Calculated properties

Calculations on a defect pair of magnesium at the silicon position and vanadium at the silicon position in 4H-SiC (4H polytype, -2 charge state, C1 symmetry) with PBEsol at r2SCAN's lattice yield an average distance between the defect Mg atom and 4 neighboring C atoms of 2.088 angstrom.
Calculations on one S atom on free-standing monolayer 1H-WS2 with one S vacancy in the upper face (where it lands from above) with HSE06-D3(BJ) on r2SCAN+rVV10 geometries yield a computed gap between the highest occupied and lowest unoccupied states at Γ for a sheet supercell of 80 atoms of 2.32 eV.
Calculations on InAs (F-43m) with F on 3.12% of the As sites (5.6×10²⁰ cm⁻³) (periodic array of neutral dopants, at the undoped r2SCAN+rVV10 lattice, site symmetry mm2, no spin-orbit coupling) with TASK on r2SCAN geometries (remark: not checked against measurements; other states lie between the host-like edges) yield a computed change in E_g with doping (host-like valence edge to host-like conduction edge) of 0.328 eV.
Calculations on an In atom (bonded to 6 O; 2.61 Å from the defect) at interstitial H (charge +1; as a hydroxyl; nearest metals Ga at 2.4 Å, In at 2.6 Å, In at 2.7 Å, In at 2.9 Å and In at 3.1 Å) in amorphous ternary oxide containing indium and gallium in a mole ratio of 3 to 1 with HSE06 on r2SCAN geometries (remark: such values missed their lab check, which had only other elements; a learned potential made the glass) yield a C_Q(¹¹⁵In) of 76 MHz.
With RPBE, we obtain for diffusion of the interstitial N along the coincidence interface of tetragonal MoSi2(110) with Ti(0001) (4:9 lattice match, 0.1° rotation, strains of 2.8% and 2.5% in Ti) (remark: the same calculation in r2SCAN missed its lab check; an idealized interface; the defect probably lies lower away from the interface) a migration energy barrier in the [-111] direction of 1.23 eV, a migration energy in the plane, orthogonal to [-111] of 1.23 eV, a lowest activation energy for migration along the boundary minus that in the bulk of 0.36 eV and a migration barrier in the easiest direction minus the bulk's, plus the segregation energy of -4.71 eV.
Calculations on the reactant complex of the gas-phase ligand exchange HfHF3 + BH3 → HfH2F2 + BH2F (singlet) with ωB97X-D3(BJ) yield a r(Hf–F) of the scissile bond of 1.90 angstrom, a Hf–F Mayer BO (bond cleaved in the reaction) of 1.03, a r(B–H) of the scissile bond of 1.25 angstrom, a B–H Mayer BO (bond cleaved in the reaction) of 0.69, a hafnium–hydrogen distance for the bond that the reaction forms of 2.15 angstrom and a hafnium-hydrogen bond order from Mayer analysis for the bond that the reaction forms of 0.27.
Calculations on the reaction HCOOH* → HCOO* + H* on Ru(0001) precovered with 1.3 hfac per nm² (1.59 nm² cell, hfac: hexafluoroacetylacetonate) with r2SCAN+rVV10//rev-vdW-DF2 (remark: the same calculation in rev-vdW-DF2 missed its lab check on clean surfaces' barriers) yield a transition-state energy relative to the separately adsorbed products of 1.63 eV.
With r2SCAN+rVV10, we obtain for an As atom (in a molecule with no bond to the surface; bonded to 3 C) of intact adsorbed AsEt3 on α-cristobalite SiO2(101) surface with 4.9 single silanol groups per nm² (adsorbed at a surface density of 0.61 × 10¹⁴ per cm²) an As–C bond length of 1.97 angstrom and a height relative to the topmost heavy atom of the surface before adsorption of 2.2 angstrom.
With DD-PBE0 on HSE06 geometries, we obtain for Na on Mg's site next to a vacancy of Mg in MgO (space group Fm-3m) (charge 0, spin 3/2, about Cs symmetry, nucleus: Na with 6 O at 2.21 to 2.25 Å, part of the defect, 2.25 Å from the atom with the most spin) a ²³Na quadrupolar coupling constant C_Q of -2.45 MHz and a net spin within the atom's Voronoi cell of 0.000 electrons.
With PBEsol ΔSCF on r2SCAN+rVV10 geometries, we obtain for a surface Hf atom (bonded to 6 O, and to Cl of the adsorbate; 4.0 Å below the adsorbate-free surface's top heavy atom) beside intact adsorbed Cl2 on amorphous HfO2 bearing 6.7 fluorine atoms per square nanometer (adsorbed at a surface density of 0.84 × 10¹⁴ per cm²) (remark: its lab check passed, but had no case like this; one small patch, and a learned potential made the glass; the surface is metastable, as it has a lower form; less sure for a transition metal in a compound) a Hf 4f7/2 BE shift from the substrate signal of -0.01 eV.
With r2SCAN on HSE06 geometries, we obtain for a defect pair of carbon at the oxygen position and yttrium at the aluminum position in sapphire (Al2O3) (charge +3, spin 1/2, about C1 symmetry, nucleus: O with 1 C at 1.40 Å and 3 Al at 1.94 to 2.11 Å, 1.4 Å from the atom with the most spin) (remark: in a test radical the isotropic part was over 25% off the all-electron value) an isotropic hyperfine parameter a for ¹⁷O of -19.5 MHz and an A_dip(¹⁷O) (A∥ = A_iso + 2A_dip) of -15.3 MHz.
Calculations on an O atom (bonded to 4 In; 2.66 Å from the defect) at interstitial H (charge -1; as H on metal; nearest metals In at 1.9 Å, In at 2.1 Å, In at 2.9 Å, In at 3.3 Å and In at 3.4 Å) in In2O3 with an amorphous structure with r²SCAN (remark: such values missed their lab check; a learned potential made the glass; usually not the lowest form at this charge) yield an oxygen-17 quadrupolar coupling C_Q of 2.00 MHz and a η_Q of 0.56.